Simulation summary

Q: What does GGA-PBEsol give for rhombohedral YHfP$_{2}$ (R-3m)?
A: The Debye temperature from elastic constants is 404.4 K.